- second transition state in the aqueous cleavage of the Si-O bond of SiF3-OSi(OH)3 (a cluster model of SiO2) by acid hydrolysis with H3O⁺, 3 further explicit waters, etchant at 1 mol/L, associative path; at this point: 2 H transfers: B3LYP-D4/C-PCM Si–O(leaving group) distance 1.630 Å, imaginary frequency (absolute value) 372 cm-1